When HfTiS3Se (space group Cm) (under +1.8% shear between [001] and [010]) is calculated with r²SCANh, the calculated Eg^dir is 0.948 eV.
When RuPtCu2Al2 (space group Fmm2) is calculated with DFT-r2SCAN, the density of electronic states g(E) within roughly 0.2 eV on either side of the Fermi level is 0.484 states/eV per atom.
We ran DFT-PBEsol on Ru4Ga (space group I4/m) and found that its crystal density is 11.66 g cm⁻³, its average nearest-neighbor distance is 2.631 Å, its cell parameter a is 5.992 Å, its c is 3.762 Å and its average Ru-site bond length (12 nearest neighbors) is 2.671 Å.
When NbWMo (space group C2/m) (at 4 GPa) is calculated with DFT-r2SCAN (remark: doubtful: the average over energy may be far from the value at the Fermi level itself, and can even change the other way), the density of electronic states g(E) within roughly 0.2 eV on either side of the Fermi level is 0.461 states/eV per atom.
We ran DFT-HSE06 on Cu2Ga2S3Te (space group C2) and found that its formation enthalpy is -0.61 eV per atom.
When CdGaBiTe (space group R3m) is calculated with DFT-r2SCAN, the formation enthalpy is -0.27 eV per atom.
When Cd2HgZn2Te5 (space group R3m) is calculated with MACE-MPA-0 (machine-learned potential), the formation enthalpy is -0.41 eV per atom.
We ran DFT-PBEsol on Ni9ZnBi2 (space group P4/mmm) and found that its density of electronic states g(E) within roughly 0.4 eV on either side of the Fermi level is 0.832 states/eV per atom, its spin polarization near the Fermi level is -8.30 %, its VRH shear modulus G is 70.23 GPa, its Young's modulus (Voigt–Reuss–Hill average) is 185.7 GPa, its elastic stiffness constant C11 is 257.0 GPa and its elastic stiffness constant C12 is 127.6 GPa.
We ran DFT-r2SCAN on BeMnS2 (space group I-42d) and found that its crystal density is 3.027 g cm⁻³, its average nearest-neighbor distance is 2.193 Å, its cell parameter a is 5.293 Å, its c is 10.03 Å and its average S-site bond length (4 nearest neighbors) is 2.260 Å.
When Co2NiGa (space group P4/mmm) (parallel spins) is calculated with DFT-PBEsol, the magnetic moment per atom is 0.73 Bohr magnetons per atom.
We ran MACE-MPA-0 (machine-learned potential) on ZrCuGe (space group P4/nmm) and found that its formation enthalpy is -0.60 eV per atom.
We ran SevenNet-0 (machine-learned potential) on Ca2AlBiO6 (space group I4/m) and found that its mean atomic volume is 12.2 A^3/atom.